Simulation summary

formula & case & theory & remark & ECN(O) & mean interatomic distance from O to its bonded neighbors [angstrom] \\
\hline
monoclinic (P21/c) ZrO2 with Y on 12.5% of the cation sites and Mo on 6.25% of the cation sites & stress-free, one quasi-random Zr26Y4Mo2O64 cell & r2SCAN+rVV10 & - & 3.3 & 2.131 \\
polar orthorhombic (Pca21) Hf0.5Zr0.5O2 with Al on 6.25% of the cation sites and compensating vacancies on 1.56% of the O sites & clamped to the polar phase's (001) plane at -3% biaxial strain, in its own lowest orientation, one quasi-random Hf15Zr15Al2O63 cell & r2SCAN+rVV10 & - & 3.3 & 2.105 \\
tetragonal (P42/nmc) Hf0.5Zr0.5O2 with Sc on 12.5% of the cation sites and compensating vacancies on 3.12% of the O sites & stress-free, one quasi-random Hf14Zr14Sc4O62 cell & r2SCAN+rVV10 & - & 3.5 & 2.152 \\
wurtzite AlN with Mg on 4.17% of the cation sites and O on 4.17% of the anion sites & unstressed, disorder represented by a single Al$_{46}$Mg$_2$N$_{46}$O$_2$ quasirandom cell & r2SCAN+rVV10 & - & 3.8 & 1.925 \\
Hf$_{0.5}$Zr$_{0.5}$O$_2$ (Pca2₁) doped with Si at 6.25% of the cation sublattice & polar-phase (111) in-plane lattice, ε$_∥$ = -2%, this phase in its lowest-energy epitaxial orientation, single quasirandom Hf$_{15}$Zr$_{15}$Si$_2$O$_{64}$ supercell & r2SCAN+rVV10 & - & 3.1 & 2.075 \\
tetragonal (P42/nmc) Hf0.5Zr0.5O2 with Ge on 6.25% of the cation sites & stress-free, one quasi-random Hf15Zr15Ge2O64 cell & r2SCAN+rVV10 & - & 3.0 & 2.097 \\
monoclinic (P21/c) Hf0.5Zr0.5O2 with Ge on 3.12% of the cation sites and uncompensated vacancies on 1.56% of the O sites & stress-free, one quasi-random Zr16Hf15GeO63 cell & r2SCAN+rVV10 & - & 3.4 & 2.129 \\
wurtzite GaN with Be on 8.33% of the cation sites and O on 8.33% of the anion sites & unstressed, disorder represented by a single Ga$_{44}$Be$_4$N$_{44}$O$_4$ quasirandom cell & r2SCAN+rVV10 & - & 3.7 & 1.958 \\
Si-doped m-Hf$_{0.5}$Zr$_{0.5}$O$_2$ (space group P21/c), 3.12 cat.% Si, with uncompensated O vacancies at 3.12% of O sites & unstressed, disorder represented by a single Zr$_{16}$Hf$_{15}$SiO$_{62}$ quasirandom cell & r2SCAN+rVV10 & - & 3.3 & 2.115 \\
antipolar orthorhombic (Pbca) HfO2 with Y on 6.25% of the cation sites, Si on 3.12% of the cation sites and compensating vacancies on 1.56% of the O sites & stress-free, one quasi-random Hf29Y2SiO63 cell & r2SCAN+rVV10 & - & 3.3 & 2.103 \\
polar orthorhombic Hf$_{0.5}$Zr$_{0.5}$O$_2$ (space group 29) with cation-site Eu at 18.8% and compensating O vacancies on 4.69% of the O sublattice & unstressed, disorder represented by a single Hf$_{13}$Zr$_{13}$Eu$_6$O$_{61}$ quasirandom cell & r2SCAN+rVV10 & the polar phase is strongly distorted; a more distorted form of the stress-free polar phase is lower & 3.3 & 2.152 \\
(Na, Ga)-codoped w-ZnO with Na on 8.33% and Ga on 8.33% of cation sites & unstressed, disorder represented by a single Zn$_{40}$Na$_4$Ga$_4$O$_{48}$ quasirandom cell & r2SCAN+rVV10 & - & 3.8 & 1.960 \\
antipolar orthorhombic (Pbca) Hf0.5Zr0.5O2 with Ge on 6.25% of the cation sites & clamped to the polar phase's (111) plane at -2% biaxial strain, in its own lowest orientation, one quasi-random Hf15Zr15Ge2O64 cell & r2SCAN+rVV10 & - & 3.3 & 2.111 \\
monoclinic P21/c Hf$_{0.5}$Zr$_{0.5}$O$_2$ with 12.5% cation-site Sm doping and 3.12% of O sites vacant for charge compensation & unstressed, disorder represented by a single Hf$_{14}$Zr$_{14}$Sm$_4$O$_{62}$ quasirandom cell & r2SCAN+rVV10 & - & 3.3 & 2.144 \\
m-phase HfO$_2$ (P21/c) containing gadolinium at 12.5% and niobium at 12.5% of all cations & unstressed, disorder represented by a single Hf$_{24}$Gd$_4$Nb$_4$O$_{64}$ quasirandom cell & r2SCAN+rVV10 & - & 3.3 & 2.128 \\
Sc-doped tetragonal (P42/nmc) Hf$_{0.5}$Zr$_{0.5}$O$_2$ with Sc on 6.25% of cation sites and compensating vacancies on 1.56% of O sites & polar-phase (111) in-plane lattice, ε$_∥$ = +3%, this phase in its lowest-energy epitaxial orientation, single quasirandom Hf$_{15}$Zr$_{15}$Sc$_2$O$_{63}$ supercell & r2SCAN+rVV10 & the tetragonal cell is distorted, and is tetragonal only on average & 3.3 & 2.140 \\
layered hexagonal (held flat) Al0.67Sc0.33N with O on 6.25% of the anion sites and compensating vacancies on 2.08% of the cation sites & stress-free, one quasi-random Al31Sc16N45O3 cell & r2SCAN+rVV10 & - & 3.6 & 1.984 \\
layered hexagonal (held flat) Al$_{0.67}$Sc$_{0.33}$N with O on 12.5% of anion sites and compensating vacancies on 4.17% of cation sites & unstressed, disorder represented by a single Al$_{30}$Sc$_{16}$N$_{42}$O$_6$ quasirandom cell & r2SCAN+rVV10 & - & 3.5 & 1.999 \\
polar orthorhombic Hf$_{0.5}$Zr$_{0.5}$O$_2$ (space group 29) with cation-site Bi at 18.8% and compensating O vacancies on 4.69% of the O sublattice & unstressed, disorder represented by a single Hf$_{13}$Zr$_{13}$Bi$_6$O$_{61}$ quasirandom cell & r2SCAN+rVV10 & - & 3.3 & 2.151 \\
antipolar orthorhombic (Pbca) Hf0.5Zr0.5O2 with Sc on 6.25% of the cation sites, compensating vacancies on 1.56% of the O sites and uncompensated vacancies on 1.56% of the O sites & stress-free, one quasi-random Hf15Zr15Sc2O62 cell & r2SCAN+rVV10 & - & 3.4 & 2.135 \\
(La, Nb)-codoped t-HfO$_2$ (P42/nmc) with dopants on 12.5% and 12.5% of cation sites, respectively & unstressed, disorder represented by a single Hf$_{24}$La$_4$Nb$_4$O$_{64}$ quasirandom cell & r2SCAN+rVV10 & - & 3.0 & 2.123 \\
polar orthorhombic Hf$_{0.5}$Zr$_{0.5}$O$_2$ (space group 29) with cation-site Zn at 9.38% and compensating O vacancies on 4.69% of the O sublattice & unstressed, disorder represented by a single Zr$_{15}$Hf$_{14}$Zn$_3$O$_{61}$ quasirandom cell & r2SCAN+rVV10 & - & 3.4 & 2.124 \\
monoclinic (P21/c) Hf0.5Zr0.5O2 with Lu on 6.25% of the cation sites and compensating vacancies on 1.56% of the O sites & clamped to the polar phase's (001) plane at +2% biaxial strain, in its own lowest orientation, one quasi-random Hf15Zr15Lu2O63 cell & r2SCAN+rVV10 & - & 3.4 & 2.136 \\
tetragonal (P42/nmc) Hf0.5Zr0.5O2 with Dy on 18.8% of the cation sites and compensating vacancies on 4.69% of the O sites & stress-free, one quasi-random Hf13Zr13Dy6O61 cell & r2SCAN+rVV10 & the tetragonal cell is distorted, and is tetragonal only on average; nearer to cubic than to tetragonal & 3.5 & 2.170 \\